Simulation summary

Calculations on AgCuIn4 (space group I422) with r2SCAN meta-GGA yield a length of lattice vector a of 6.789 Å, a c lattice constant of 5.472 Å, a ρ_calc of 8.306 g/cm3, a mean nearest-neighbour distance of 2.845 Å and an average distance between Ag and its 10 nearest neighbours of 2.867 Å.
Calculations on TaWN2 (space group Pmm2) with r2SCAN meta-GGA yield a length of lattice vector a of 2.881 Å, a b lattice parameter of 8.699 Å and a c lattice constant of 5.011 Å.